crystal  space group  functional  result  experiment
wurtzite AlAs  P63mc  PET-OMAD-S (machine-learned potential)  modulus of rigidity (Hill average) 35.31 GPa; modulus of elasticity (Hill average) 90.73 GPa; energy difference ΔE with respect to the zincblende phase 2.45 meV per atom; ν_VRH 0.285; Vickers hardness (empirical model) 5.331 GPa; longitudinal sound velocity vl (polycrystalline) 5.636 km s⁻¹  AlAs (F-43m): shear modulus = 42.4 GPa, Young's modulus = 116 GPa, longitudinal speed of sound = 5.7 km/s (approximate, derived from GaAs/AlAs superlattice line frequencies with elastic model, along growth axis, Raman folded acoustic phonons); AlAs (zincblende, F-43m): Poisson's ratio = 0.26, Vickers hardness = 5 GPa
monoclinic Eu4O4SeS  C2/m, monoclinic  SevenNet-l3i5 (machine-learned potential)  modulus of rigidity (Hill average) 34.84 GPa; modulus of elasticity (Hill average) 89.58 GPa; maximum zone-centre vibrational frequency of the computational cell 422.9 cm⁻¹; ΔE_mix vs. P-3m1 Eu2O2S and P-3m1 Eu2O2Se 6.281 meV per atom; ν_VRH 0.285; longitudinal sound velocity vl (polycrystalline) 4.095 km s⁻¹  -
orthorhombic Y2Pt2Zn  Immm, orthorhombic  PET-MAD-S 1.6 (machine-learned potential)  modulus of rigidity (Hill average) 38.92 GPa; modulus of elasticity (Hill average) 103.9 GPa; ν_VRH 0.335; longitudinal sound velocity vl (polycrystalline) 3.908 km s⁻¹; vt (polycrystal) 1.948 km s⁻¹; θD from elastic constants 237.7 K  -
orthorhombic In3BP4  Amm2, orthorhombic  SG4  modulus of rigidity (Hill average) 29.45 GPa; modulus of elasticity (Hill average) 78.24 GPa; ν_VRH 0.328; Vickers hardness (empirical model) 4.447 GPa; longitudinal sound velocity vl (polycrystalline) 4.972 km s⁻¹; vt (polycrystal) 2.513 km s⁻¹  -
hexagonal Ti2NbAl3  P-6m2, hexagonal  MACE-MPA-0 (machine-learned potential)  modulus of rigidity (Hill average) 45.74 GPa; modulus of elasticity (Hill average) 122.9 GPa; elastic constant C11 166.5 GPa; elastic constant C12 129.0 GPa; elastic constant C13 83.81 GPa; elastic constant C33 256.6 GPa  -
hexagonal NbRuIr  P63/mmc, hexagonal  MACE-MPA-0 (machine-learned potential)  modulus of rigidity (Hill average) 103.2 GPa; modulus of elasticity (Hill average) 278.8 GPa; elastic constant C11 493.0 GPa; elastic constant C12 296.3 GPa; elastic constant C13 174.2 GPa; elastic constant C33 543.4 GPa  -
monoclinic Ag2ZnSnSe3S  Cm, monoclinic  PET-MAD-S 1.6 (machine-learned potential)  modulus of rigidity (Hill average) 15.42 GPa; modulus of elasticity (Hill average) 42.03 GPa; ν_VRH 0.363; longitudinal sound velocity vl (polycrystalline) 3.624 km s⁻¹; vt (polycrystal) 1.679 km s⁻¹; θD from elastic constants 191.6 K  -
monoclinic In4HgSeTe2  P2/m, monoclinic  PET-MAD-S 1.6 (machine-learned potential)  modulus of rigidity (Hill average) 16.47 GPa; modulus of elasticity (Hill average) 43.12 GPa; ν_VRH 0.309; longitudinal sound velocity vl (polycrystalline) 2.853 km s⁻¹; vt (polycrystal) 1.501 km s⁻¹; θD from elastic constants 164.1 K  -
orthorhombic ordered Sn0.5Ge0.25Si0.25  Pmm2, orthorhombic  PET-OMat-S (machine-learned potential)  modulus of rigidity (Hill average) 28.42 GPa; modulus of elasticity (Hill average) 71.18 GPa; ν_VRH 0.252; Vickers hardness (empirical model) 4.291 GPa; longitudinal sound velocity vl (polycrystalline) 4.200 km s⁻¹; vt (polycrystal) 2.417 km s⁻¹  -
tetragonal Ti2WSi2  P4/mbm, tetragonal  SevenNet-0 (machine-learned potential)  modulus of rigidity (Hill average) 61.45 GPa; modulus of elasticity (Hill average) 164.7 GPa; elastic constant C11 274.7 GPa; elastic constant C12 159.5 GPa; elastic constant C13 140.6 GPa; elastic constant C33 177.1 GPa  -
Ba2Sr2AsSbCl2  P2/m  MACE-MPA-0 (machine-learned potential)  modulus of rigidity (Hill average) 13.22 GPa; modulus of elasticity (Hill average) 33.37 GPa; ν_VRH 0.262; longitudinal sound velocity vl (polycrystalline) 3.198 km s⁻¹; vt (polycrystal) 1.816 km s⁻¹; θD from elastic constants 180.2 K  -
zinc-blende indium antimonide  -  r2SCAN meta-GGA  modulus of rigidity (Hill average) 22.36 GPa; modulus of elasticity (Hill average) 57.24 GPa; elastic constant C11 63.27 GPa; elastic constant C12 33.42 GPa; elastic constant C44 29.32 GPa; ν_VRH 0.280  shear modulus = 23 GPa (isotropic average), Young's modulus = 61.9 GPa (zincblende, isotropic polycrystal average), C11 = 66.52 GPa, C12 = 35.8 GPa (zincblende), C44 = 30.2 GPa (cubic ZnS structure), Poisson's ratio = 0.27 (sphalerite)
K2PdF3Br  Amm2  r2SCAN meta-GGA  modulus of rigidity (Hill average) 11.01 GPa; modulus of elasticity (Hill average) 28.78 GPa; ν_VRH 0.307; longitudinal sound velocity vl (polycrystalline) 3.231 km s⁻¹; vt (polycrystal) 1.705 km s⁻¹  -
rhombohedral Nb2VS3  R32, rhombohedral  PET-OMAD-S (machine-learned potential)  modulus of rigidity (Hill average) 86.74 GPa; modulus of elasticity (Hill average) 222.6 GPa; maximum zone-centre vibrational frequency of the computational cell 396.0 cm⁻¹; ΔE_mix vs. P-6m2 NbS and P-6m2 VS 27.32 meV per atom; ν_VRH 0.283; longitudinal sound velocity vl (polycrystalline) 6.708 km s⁻¹  -
NaAlSeS  C2  PET-OMat-S (machine-learned potential)  modulus of rigidity (Hill average) 9.60 GPa; modulus of elasticity (Hill average) 24.12 GPa; maximum zone-centre vibrational frequency of the computational cell 474.5 cm⁻¹; ΔE_mix vs. C2/c NaAlSe2 and C2/c NaAlS2 5.328 meV per atom; ν_VRH 0.257; longitudinal sound velocity vl (polycrystalline) 3.301 km s⁻¹  -
tetragonal Hg6S3Se2Te  P-4m2, tetragonal  DFT (PBEsol)  modulus of rigidity (Hill average) 13.03 GPa; modulus of elasticity (Hill average) 36.14 GPa; elastic constant C11 79.74 GPa; elastic constant C12 33.65 GPa; elastic constant C13 47.75 GPa; elastic constant C33 63.01 GPa  -